Fm-3m Li2S(110) with a Fd-3m Lu2Sn2O7(110) overlayer by r2SCAN+rVV10 => work of separation 0.871 J/m², shortest distance across 1.82 Å, interface dipole -0.0539 eV
R-3m B6P(10-11) with a Pnnm CaCl2(110) overlayer by r2SCAN+rVV10 with HSE06 band edges => valence offset (film less substrate) -1.55 eV, conduction offset (film less substrate) 2.29 eV
P-62m CaAgP(10-10) on P4/nmm BaZrN2(001) by r2SCAN+rVV10 => work of separation 1.15 J/m², shortest distance across 2.12 Å, interface dipole 1.76 eV
P-4m2 InGaP2(112) [zincblende (110)] with a Pnnm RuSb2(110) overlayer by r2SCAN+rVV10 => work of separation 0.915 J/m², shortest distance across 2.49 Å, interface dipole -0.430 eV
Pnnm RuP2(010) on P-3c1 Mg4Ta2O9(0001) by r2SCAN+rVV10 => work of separation 0.502 J/m², shortest distance across 2.73 Å, interface dipole 0.185 eV
Fm-3m NbN(100) on Cmce LaOS(111) by r2SCAN+rVV10 (remark: this method failed a lab check: work of separation) => work of separation 1.03 J/m²
Pm-3m PrMg(100) with an Im-3m Na(100) overlayer by r2SCAN+rVV10 => work of separation 0.720 J/m², shortest distance across 3.60 Å, contact potential 0.0650 eV
P4/mbm V3B2(100) on top of Fm-3m SnF3(110) by r2SCAN+rVV10 with HSE06 band edges (remark: this method failed a lab check: a barrier's change between two metals on one substrate) => electron barrier 1.21 eV, hole barrier 2.76 eV
P63/mmc MoS2(0001) with a 6H SiC(0001)B overlayer by r2SCAN+rVV10 with HSE06 band edges => valence offset (film less substrate) -0.163 eV, conduction offset (film less substrate) 1.30 eV
antimonene on GaSe by r2SCAN+rVV10 with HSE06 band edges => electron barrier from the lower sheet into the upper -0.0382 eV
Ibam Ba2ZnSb2(010) with a R-3m Sb2Te2Se(0001) overlayer by r2SCAN+rVV10 => work of separation 0.489 J/m², shortest distance across 3.51 Å, interface dipole 1.10 eV
P-3m1 SrMg2N2(0001) with a Fm-3m GdSb(100) overlayer, lattice match 3 by r2SCAN+rVV10 (remark: this method failed a lab check: work of separation) => work of separation 1.05 J/m²